h-BN [P63/mmc], -1.2% uniaxial strain along [1-100] by DFT-LDA (remark: doubtful) → direction-averaged hole mass mh (harmonic mean) 0.935 m_e
Zr3TiO8 [I-42m], +1.6% biaxial strain in the (001) plane by optB88-vdW (remark: doubtful) → direction-averaged hole mass mh (harmonic mean) 1.740 m_e
ClF5 [Cmc21] by DFT-LDA (remark: doubtful) → direction-averaged hole mass mh (harmonic mean) 3.514 m_e
AgScTeS [I2₁2₁2₁] by r2SCAN meta-GGA (remark: doubtful) → direction-averaged hole mass mh (harmonic mean) 1.481 m_e